According to RPBE//r²SCAN+rVV10, the etch step (*Si)SiI3 + HF(g) → *SiH + SiI3F(g) (HF breaking the last Si-Si back bond) on slab of Si(111) whose top-layer atoms are each capped with one H (1.15 nm² cell) (remark: r2SCAN+rVV10 missed its lab check on barriers; a lower path may exist) has an activation barrier relative to the adsorbed reactants of 1.95 eV, an E_TS (relative to separated reactants) of 1.90 eV and an E_a,rev (from adsorbed products) of 3.29 eV. According to HSE06-D3(BJ)//r²SCAN+rVV10, the reaction H* + H* → H2(g) (recombinative desorption) at two top atoms that face each other across a trough (Ge-H and Ge-H) on hydrogen-covered silicon (110) surface (1.25 nm² cell) (remark: r2SCAN+rVV10 missed its lab check on barriers) has an energy barrier of 1.85 eV and an E_a,rev (from adsorbed products) of 0.10 eV. According to rev-vdW-DF2//r²SCAN+rVV10, the reaction SiH3* → SiH2* + H* (further dissociation; following SiH3(NiPr2) → SiH3* + NiPr2*; the grafted Si is bonded to one O of the surface) on adsorbate-free (101̄0) surface of wurtzite-type ZnO (1.34 nm² cell) (remark: not checked against measurements) has an energy barrier of 0.38 eV and an activation energy for the back reaction of 0.63 eV. At the HSE06-D3(BJ)//r²SCAN+rVV10 with a CCSD(T) cluster correction level, the etch step (*O)3SiF + H2O(g) → (*O)2SiF(OH) + *OH (H2O breaking the Si-O back bond; biaxially strained by +4%) on hydroxylated α-cristobalite SiO₂(101) (4.9 OH/nm², single silanols) (1.76 nm² cell) (remark: r2SCAN+rVV10 missed its lab check on barriers; a higher saddle may lie on the way; the reference surface relaxed to a lower form) shows an activation barrier relative to the adsorbed reactants of 1.81 eV, an E_TS (relative to separated reactants) of 1.13 eV and an energy barrier for the reverse reaction of 0.95 eV. According to HSE06-D3(BJ)//r²SCAN+rVV10, the etch step (*Ge)(*GeF)GeF2 + H2O(g) → (*Ge)GeF2(OH) + *GeHF (H2O breaking the Ge-Ge chain bond; once the site has reacted with 1 F2) on Ge(110), with one F on each top Ge atom (1.36 nm² cell) (remark: r2SCAN+rVV10 missed its lab check on barriers) has an activation barrier relative to the adsorbed reactants of 1.14 eV, an E_TS (relative to separated reactants) of 0.52 eV and an energy barrier for the reverse reaction of 0.83 eV. According to r²SCAN+rVV10, the reaction O-H* + Si2Cl6 → O-Si(SiCl3)Cl2* + HCl (first ligand exchange; SiCl3 = trichlorosilyl) on 4H-SiC(0001), with one OH on each top Si atom (0.98 nm² cell) (remark: this method missed its lab check on barriers; on the hexagonally stacked one of this polytype's two terraces) has an energy barrier relative to the adsorbed reactants of 1.76 eV, an energy of the transition state with respect to the infinitely separated reactants of 1.23 eV, an activation barrier for the reverse reaction, starting from the adsorbed products of 1.64 eV and an overall barrier height including desorption, max(E_j − E_i) over all states i and later states j of 1.76 eV. At the r²SCAN+rVV10 level, the reaction CH3* + H* → CH4(g) (recombinative desorption) at facing atoms of two dimer rows (Ge-CH3 and Sn-H) on 2×1-reconstructed Ge(001), otherwise H-terminated (2.56 nm² cell) (remark: this method missed its lab check on barriers) shows an energy barrier of 2.01 eV and an E_a,rev (from adsorbed products) of 1.16 eV. According to ωB97M-V//r²SCAN+rVV10, the reaction O-H* + La(iPrCp)3 → O-La(iPrCp)2* + iPrCpH (first ligand exchange) on hydroxylated hexagonal La2O3(0001), with 10.0 OH per nm² (1.20 nm² cell) (remark: r2SCAN+rVV10 missed its lab check on barriers; a higher saddle may lie on the way; crowded by its periodic images) has an activation barrier relative to the adsorbed state of 0.96 eV, a TS energy vs. separated reactants of -1.36 eV and an E_a,rev (from adsorbed products) of 0.37 eV. At the HSE06-D3(BJ)//r²SCAN+rVV10 level, the ligand transfer F* + SiHCl(CH3)2 → Cl* + SiHF(CH3)2, which hands Cl to a top Ga atom (originally bonded to 3 N and 3 F) on GaN(0001) with 0.75 ML F (relative to top-layer Ga) (1.40 nm² cell) (remark: r2SCAN+rVV10 missed its lab check on barriers; a barrierless path may exist; a higher saddle may lie on the way; the polar slab has an unscreened field) shows an activation barrier relative to the adsorbed state of 0.65 eV, an E_TS relative to the separated reactants of -1.04 eV and a reverse activation barrier relative to the adsorbed products of 0.99 eV. At the RPBE//r²SCAN+rVV10 level, the reaction O-InMe(dmp)* + H2O → O-In(OH)(dmp)* + CH4 (co-reactant's ligand exchange; following O-H* + InMe2(dmp) → O-InMe(dmp)* + CH4; the grafted In is bonded to two OH of the surface; dmp = 3-dimethylaminopropyl) on hydroxylated rutile SnO2(110), with 4.7 terminal OH and 4.7 bridging OH per nm² (1.29 nm² cell) (remark: r2SCAN+rVV10 missed its lab check on barriers; a higher saddle may lie on the way; a lower path may exist; sensitive to the slab's thickness) shows an activation barrier relative to the adsorbed state of 1.55 eV, a TS energy vs. separated reactants of 1.25 eV and an E_a,rev (from adsorbed products) of 2.01 eV. At the HSE06-D3(BJ)//r²SCAN+rVV10 level, the reaction O-GaMe2* + H2O → O-GaMe(OH)* + CH4 (co-reactant's ligand exchange; following O-H* + GaMe3 → O-GaMe2* + CH4; the grafted Ga is bonded to one O and one OH of the surface) on (0001) surface of α-Al₂O₃, hydroxylated with 15.3 bridging OH per nm² (1.37 nm² cell) (remark: r2SCAN+rVV10 missed its lab check on barriers) shows an energy barrier relative to the adsorbed reactants of 1.18 eV, an energy of the transition state with respect to the infinitely separated reactants of 0.52 eV and an activation barrier for the reverse reaction, starting from the adsorbed products of 1.47 eV. According to ωB97M-V//r²SCAN+rVV10, the ligand transfer F* + CH3COCl → Cl* + CH3COF, which hands Cl to a top Li atom (originally bonded to 5 F) on (100)-oriented LiF surface (1.18 nm² cell) (remark: r2SCAN+rVV10 missed its lab check on barriers; a lower path may exist; the saddle may be that of another motion) has an activation barrier relative to the adsorbed state of 1.27 eV, an E_TS relative to the separated reactants of 0.88 eV, a reverse activation barrier relative to the adsorbed products of 1.33 eV and a highest overall barrier between any state and a later state, with the desorption step counted of 1.27 eV. According to HSE06-D3(BJ)//r²SCAN+rVV10, the reaction OH* + H* → O* + H2(g) (elimination from an adsorbed fragment; the group's H leaves with the other site's H) at two bonded surface atoms (In-OH and N-H) on otherwise clean InN(101̄0) surface (1.61 nm² cell) (remark: not checked against measurements; a spin crossing wasn't calculated; the surface rearranged as it relaxed) has an activation energy (largest minimum-to-saddle rise) of 5.33 eV. According to ωB97M-V//r²SCAN+rVV10, the reaction WF5* → WF4* + F* (further dissociation; following WF6 → WF5* + F*; the grafted W is bonded to two O of the surface) on unpassivated monoclinic ZrO₂(1̄11) surface (1.33 nm² cell) (remark: not checked against measurements) has an energy barrier of 0.40 eV and an activation energy for the back reaction of 0.51 eV. At the r²SCAN+rVV10 level, the reaction O-H* + O-Ta(NtBu)(NEt2)2* → (O)2Ta(NtBu)(NEt2)* + HNEt2 (later ligand exchange; following O-H* + Ta(NtBu)(NEt2)3 → O-Ta(NtBu)(NEt2)2* + HNEt2; the grafted Ta is bonded to two O of the surface) on a-InGaZnO₄ surface, OH coverage 6.9 nm⁻² (1.16 nm² cell) (remark: this method missed its lab check on barriers; a higher saddle may lie on the way; a lower path may exist; one patch of a glass that a learned potential made) shows an energy barrier of 0.95 eV, an E_a,rev (from adsorbed products) of 0.15 eV and an energetic span δE, max(E_j − E_i) with state j after state i, desorption included of 1.32 eV. At the HSE06-D3(BJ)//r²SCAN+rVV10 with a ωB97M-V cluster correction level, the reaction Ta-N-H* + Ti(NMe2)4 → Ta-N-Ti(NMe2)3* + HNMe2 (next cycle's ligand exchange; following N-H* + TaCl5 → N-TaCl4* + HCl and then N-TaCl4* + NH3 → N-TaCl3(NH2)* + HCl and then N-TaCl3(NH2)* + NH3 → N-TaCl2(NH2)2* + HCl and then N-TaCl2(NH2)2* + NH3 → N-TaCl(NH2)3* + HCl and then N-TaCl(NH2)3* + NH3 → N-Ta(NH2)4* + HCl; the grafted Ta is bonded to one NH of the surface) on β-Si₃N₄(0001) surface with 6.0 NH₂/nm² and 6.0 NH/nm² (1.50 nm² cell) (remark: r2SCAN+rVV10 missed its lab check on barriers; a lower path may exist; other bonds change too) shows an energy barrier from the path's initial state of 0.76 eV, an energy of the transition state with respect to the infinitely separated reactants of -0.55 eV, an activation barrier for the reverse reaction, starting from the adsorbed products of 0.68 eV and an overall barrier height including desorption, max(E_j − E_i) over all states i and later states j of 0.86 eV. According to r²SCAN+rVV10, the etch step *OH + *OH → *O + H2O(g) (H2O forming from OH and a neighbouring OH; once the site has reacted with 2 HBr) on bare (111) surface of cubic bixbyite Y₂O₃ (1.94 nm² cell) (remark: not checked against measurements; the initial surface may have a lower form; the saddle may be that of another motion) has an activation energy E_a of 2.20 eV and an E_a,rev (from adsorbed products) of 0.07 eV. According to RPBE//r²SCAN+rVV10, the etch step (*N)(*O)2SiF + H2O(g) → (*N)(*O)SiF(OH) + *OH (H2O breaking the Si-O back bond) on amorphous Si₂N₂O with NH₂, OH and NH surface densities of 1.7, 3.4 and 3.4 nm⁻², respectively (at the Si that starts bonded to F at 1.59, O at 1.62, O at 1.62 and N at 1.70 Å, whose 1.62 Å bond breaks, 1.18 nm² cell) (remark: r2SCAN+rVV10 missed its lab check on barriers; its edge-sharing tetrahedra may be unusually reactive; one patch of a glass that a learned potential made; one site of one small amorphous model; the surface is metastable, as it has a lower form) has an activation barrier relative to the adsorbed reactants of 1.67 eV, an E_TS (relative to separated reactants) of 1.23 eV and an energy barrier for the reverse reaction of 0.93 eV. At the RPBE//r²SCAN+rVV10 level, the etch step *W + *OH + HBr(g) → *W-Br + H2O(g) (HBr turning OH into H2O; once the site has reacted with 1 HBr) on W(110) surface with a (2×1) O overlayer at 0.5 ML occupying threefold hollow sites (1.13 nm² cell) (remark: not checked against measurements; a barrierless path may exist; a higher saddle may lie on the way; a lower path may exist; other bonds change too; the saddle covers only a later part of the step; the saddle covers only part of the step) shows an activation barrier relative to the adsorbed state of 0.41 eV, an E_TS relative to the separated reactants of 0.31 eV, a reverse activation barrier relative to the adsorbed products of 0.99 eV and a highest overall barrier between any state and a later state, with the desorption step counted of 0.41 eV. At the HSE06-D3(BJ)//r²SCAN+rVV10 level, the reaction O-H* + Cu(dmap)2 → O-Cu(dmap)* + Hdmap (first ligand exchange; dmap = 1-dimethylamino-2-propoxo) on hydroxylated monoclinic HfO₂(1̄11) surface with terminal and bridging OH densities of 2.3 and 2.3 nm⁻², respectively (1.31 nm² cell) (remark: r2SCAN+rVV10 missed its lab check on barriers) shows an activation barrier relative to the adsorbed state of 0.21 eV, a TS energy vs. separated reactants of -2.12 eV and an E_a,rev (from adsorbed products) of 0.67 eV. At the HSE06-D3(BJ)//r²SCAN+rVV10 level, the reaction PH3(g) + CH3* → PH2* + CH4(g) (exchange with a surface group; the molecule's H atom bonds to the surface group's C atom, and the rest of the molecule stays on the surface) at a surface Ga atom on otherwise clean GaP(110) (a neighbouring P bears H, 1.25 nm² cell) (remark: not checked against measurements) shows an energy barrier relative to the adsorbed reactants of 1.17 eV, an energy of the transition state with respect to the infinitely separated reactants of 0.10 eV and an activation barrier for the reverse reaction, starting from the adsorbed products of 1.14 eV. At the RPBE//r²SCAN+rVV10 level, the etch step *Ga + *OH + HCl(g) + H2O(g) → *Ga-Cl + H2O(g) + H2O(g) (HCl turning OH into H2O, with H2O as the proton's relay) on GaAs(110), with one OH on each top Ga and one H on each top As (1.35 nm² cell) (remark: not checked against measurements; a higher saddle may lie on the way; a lower path may exist; the saddle covers only a later part of the step; the saddle may be that of another motion; the surface is metastable, as it has a lower form) shows a forward activation energy, relative to the initial state (IS) of 0.29 eV and an E_TS relative to the separated reactants of -0.29 eV. At the r²SCAN+rVV10 level, the etch step CH3F(g) → CH3 (on 1 O) + F (on 2 Ga), with the surface's Ga-O parted (CH3F breaking its C-F bond) on pristine β-Ga₂O₃(010) (1.37 nm² cell) (remark: not checked against measurements; the surface is metastable, as it has a lower form) shows an activation barrier relative to the adsorbed reactants of 1.44 eV, an E_TS (relative to separated reactants) of 0.55 eV and an energy barrier for the reverse reaction of 2.66 eV. At the ωB97M-V//r²SCAN+rVV10 level, the ligand transfer F* + SiCl4 → Cl* + SiFCl3, which hands Cl to a top Ga atom (originally bonded to 5 F; already with 2 Cl in place of as many F) on fivefold-coordinated site on GaF₃(011̄2) (2.01 nm² cell) (remark: r2SCAN+rVV10 missed its lab check on barriers; a higher saddle may lie on the way; other bonds change too) shows an E_a (relative to an intermediate) of 0.59 eV, an E_TS relative to the separated reactants of -0.17 eV, a reverse activation barrier relative to the adsorbed products of 0.90 eV and a highest overall barrier between any state and a later state, with the desorption step counted of 0.59 eV.